Calculated properties

tetragonal WTaC₂ (#123), lattice fixed to that of NbTaC₂ / PBE / compression modulus 296 GPa